Calculated properties

DFT-PBEsol gives a neutral B interstitial defect in L11 NiCu (32-atom cell, Cu-rich) an energy of formation of 0.43 eV.
PET-OMAD-S (machine-learned potential) gives a neutral Sn vacancy (site 3 of 4) in Sn4GeSeTe4 (space group Cm) (30-atom cell, from the pure elements) an energy of formation of 0.62 eV.
DFT-PBE predicts that a neutral Rh vacancy defect in RuRhAl2 (space group P4/mmm) (32-atom cell, from the pure elements) (remark: doubtful: it includes the strain energy of another functional's geometry) has an energy of formation of 2.24 eV.
PBE+D3(BJ) gives a neutral In-on-Ga antisite (site 2 of 2) in In2GaN3 (space group P3m1) (36-atom cell, from the pure elements) (remark: doubtful: it includes the strain energy of another functional's geometry) an energy of formation of 0.89 eV.
DFT-r2SCAN predicts that a neutral Rb vacancy defect in CsRb3H4 (space group Pm-3m) (32-atom cell, from the pure elements) (remark: doubtful: it includes the strain energy of another functional's geometry) has an energy of formation of 3.02 eV.
DFT-r2SCAN gives a neutral B-on-Li antisite in LiB2C4 (space group Amm2) (28-atom cell, from the pure elements) (remark: doubtful: it includes the strain energy of another functional's geometry) an energy of formation of 1.82 eV.
DFT-r2SCAN predicts that a neutral Si vacancy defect (site 2 of 2) in GeSi3O8 (space group Cmmm) (24-atom cell, from the pure elements) has an energy of formation of 15.05 eV.
DFT-PBE gives a neutral Mg vacancy defect in MgCuO2 (space group I4_1/amd) (32-atom cell, from the pure elements) (remark: doubtful: it includes the strain energy of another functional's geometry) an energy of formation of 5.52 eV.
DFT-PBEsol gives a neutral H interstitial defect in Cu2GaAlO4 (space group C2/m) (under +2.4% of biaxial strain in the (10-10) plane, 32-atom cell, from the pure elements) an energy of formation of 0.59 eV.
DFT-PBE gives a neutral In vacancy defect (next to 1 N) in In6NP5 (space group P2) (24-atom cell, from the pure elements) an energy of formation of 3.92 eV.
DFT-PBE gives a neutral O vacancy defect in RbLi6BiO6 (space group R-3m) (28-atom cell, from the pure elements) (remark: doubtful) an energy of formation of 3.08 eV.
MACE-MPA-0 (machine-learned potential) predicts that a neutral Si vacancy (site 1 of 3) in MoSi3C4 (space group P3m1) (32-atom cell, from the pure elements) has an energy of formation of 6.15 eV.
DFT-PBEsol gives a neutral As-on-P antisite in CdTiPAs (space group R3m) (under +1% of biaxial strain in the (0001) plane (on the ordered crystal's own axes), 32-atom cell, from the pure elements) an energy of formation of 0.16 eV.
r2SCAN+rVV10 predicts that a neutral Sn vacancy in a sheet of Sn2ZrPtS4Se4 (36-atom cell, from the pure elements) (remark: doubtful: it includes the strain energy of another functional's geometry) has an energy of formation of 3.76 eV.
rSCAN predicts that a neutral Ru vacancy defect in RuNi (space group R-3m) (32-atom cell, Ru-rich) (remark: doubtful: it includes the strain energy of another functional's geometry) has an energy of formation of 1.62 eV.
DFT (LDA) gives a neutral Te vacancy defect (next to 2 Bi and 1 Sb) in a sheet of BiSbTe3 (20-atom cell, from the pure elements) (remark: doubtful: it includes the strain energy of another functional's geometry) an energy of formation of 1.33 eV.
PET-MAD-S 1.6 (machine-learned potential) gives a neutral N vacancy defect in WTiN2 (space group P-3m1) (36-atom cell, from the pure elements) an energy of formation of 2.84 eV.
DFT (LDA) predicts that a neutral N interstitial in Ti2Ag (space group I4/mmm) (under +2% of biaxial strain in the (001) plane, 27-atom cell, Ti-rich) (remark: doubtful: it includes the strain energy of another functional's geometry) has an energy of formation of -3.39 eV.
PET-MAD-S 1.6 (machine-learned potential) gives a neutral Os vacancy defect in LaOs4As12 (space group Im-3) (34-atom cell, from the pure elements) an energy of formation of 3.01 eV.
PW91 predicts that a neutral Se vacancy defect (site 3 of 5) in Cd3Hg3Se5Te (space group P3m1) (36-atom cell, from the pure elements) (remark: doubtful: it includes the strain energy of another functional's geometry) has an energy of formation of 2.18 eV.
DFT (LDA) gives a neutral Se interstitial in SnGe5Se6 (space group Pm) (24-atom cell, from the pure elements) (remark: doubtful: it includes the strain energy of another functional's geometry) an energy of formation of 2.13 eV.
rev-vdW-DF2 gives a neutral As interstitial in CdAs2 (space group I4_122) (24-atom cell, As-rich) (remark: doubtful: it includes the strain energy of another functional's geometry) an energy of formation of 1.55 eV.
vdW-DF-C09 predicts that a neutral O vacancy defect (site 1 of 8) in SiO2 (space group P1) (24-atom cell, Si-rich) (remark: doubtful: it includes the strain energy of another functional's geometry) has an energy of formation of 1.42 eV.
PET-MAD-S 1.6+D3(BJ) (machine-learned potential) gives a neutral N vacancy (site 2 of 4) in TaNb5N6 (space group Pmm2) (24-atom cell, from the pure elements) an energy of formation of 3.68 eV.
vdW-DF gives a neutral Ga vacancy (site 2 of 4) in Ga4Te3Se (space group P3m1) (32-atom cell, from the pure elements) (remark: doubtful: it includes the strain energy of another functional's geometry) an energy of formation of 1.60 eV.
DFT-PBEsol gives a neutral C interstitial defect in Y2BiO2 (space group I4/mmm) (under -0.75% of biaxial strain in the (001) plane (on the ordered crystal's own axes), 25-atom cell, from the pure elements) an energy of formation of 3.71 eV.
MACE-MPA-0 (machine-learned potential) gives a neutral N vacancy defect (site 4 of 4) in Mg2GeSiN4 (space group Pc) (32-atom cell, from the pure elements) an energy of formation of 3.16 eV.
DFT-PBE gives a neutral H vacancy defect in Mn2NH (space group R-3m) (28-atom cell, from the pure elements) an energy of formation of 0.13 eV.
DFT-PBE predicts that a neutral Ta vacancy defect in Hf2TaNbC4 (space group P2/m) (32-atom cell, from the pure elements) (remark: doubtful: it includes the strain energy of another functional's geometry) has an energy of formation of 6.38 eV.
DFT-PBEsol gives a neutral Te vacancy defect in CdZnSeTe (space group P3m1) (36-atom cell, from the pure elements) an energy of formation of 2.96 eV.
DFT (LDA) predicts that a neutral Sn-on-Mg antisite in MgSn2O4 (space group Imma) (28-atom cell, from the pure elements) has an energy of formation of 3.71 eV.
DFT-PBE predicts that a neutral As vacancy defect in GaAs (32-atom cell, As-rich) has an energy of formation of 3.21 eV.